Simulation summary

trigonal LuScN₂ (space group No. 156)
functional: PET-OMat-S (machine-learned potential)
elastic stiffness constant C44: 140.3 GPa
Poisson's ratio (Voigt–Reuss–Hill average): 0.196
longitudinal sound speed in the polycrystalline material: 6.716 km/s
isotropic aggregate V_S: 4.131 km/s
Debye characteristic temperature from elastic data: 585.0 K

cubic MgYRhCu (space group No. 216)
functional: DFT (PBEsol)
elastic stiffness constant C44: 33.33 GPa
unscreened plasma energy averaged over polarisation directions: 5.615 eV
ρ_0λ averaged over transport directions: 9.146 10⁻¹⁶ Ω m²
Poisson's ratio (Voigt–Reuss–Hill average): 0.370
longitudinal sound speed in the polycrystalline material: 4.479 km/s
isotropic aggregate V_S: 2.033 km/s

Sr3BeN2O (space group P4/mmm)
functional: MACE-MPA-0 (machine-learned potential)
elastic stiffness constant C44: 24.96 GPa
Poisson's ratio (Voigt–Reuss–Hill average): 0.285
longitudinal sound speed in the polycrystalline material: 5.468 km/s
isotropic aggregate V_S: 2.997 km/s
Debye characteristic temperature from elastic data: 384.6 K

tetragonal WPtRu (space group No. 129)
functional: PET-OMat-S (machine-learned potential)
elastic stiffness constant C44: 95.82 GPa
Poisson's ratio (Voigt–Reuss–Hill average): 0.320
longitudinal sound speed in the polycrystalline material: 4.763 km/s
isotropic aggregate V_S: 2.452 km/s
Debye characteristic temperature from elastic data: 330.1 K